We ran r²SCAN on amorphous Al–Si–K–Sr–O (14.6 at.% Al, 14.6 at.% Si, 10.4 at.% K, 2.1 at.% Sr and 58.3 at.% O) (remark: a learned potential made the glass) and found that its zero-frequency dielectric constant is 6.83.
We ran r²SCAN on amorphous La–Hf–Mg–O (31.2 at.% La, 4.4 at.% Hf, 4.4 at.% Mg and 60 at.% O) (remark: a learned potential made the glass) and found that its zero-frequency dielectric constant is 25.1.
We ran r²SCAN on amorphous Si–P–O (25.8 at.% Si, 6.5 at.% P and 67.7 at.% O) (remark: a learned potential made the glass) and found that its zero-frequency dielectric constant is 3.96.
When amorphous Ta36Zr33Hf31 oxide is calculated with r²SCAN (remark: a learned potential made the glass), the zero-frequency dielectric constant is 19.2.